Within PBEsol, SrAu₂ in No. 227 (constrained to the SrPd₂ lattice) (remark: doubtful: two programs disagree under PBEsol) is found to have a phonon-limited resistivity at 300 K of 20.6 μΩ cm.